Calculated properties

Calculations on LiLa2TaO6 (space group P21/c) with HSE06 hybrid DFT yield a calculated direct gap Eg^dir of 5.64 eV.
Calculations on CuPS (space group Pnma) with HSE06 hybrid DFT yield a calculated direct gap Eg^dir of 0.73 eV.